Computed values

crystal & space group & functional & magnetic moment [μB/atom] \\
\hline
CaFeO3 & Im-3 & PBEsol & 0.64 \\